When HfBa4Sb4 (P-43n) is calculated with r2SCAN+rVV10, the modulus of rigidity is 16 GPa and the modulus of elasticity is 41 GPa.

When Al3Co3Si (R-3m) is calculated with r2SCAN meta-GGA, the mean atomic volume is 12.4 A^3/atom.

We ran r2SCAN meta-GGA on a (20-1) slab of NiFe8 (C2/m) and found that its surface energy is 2.67 J/m2.

When RuInO4 (P2_1/c) is calculated with r2SCAN+rVV10, the formation enthalpy is -1.42 eV atom⁻¹.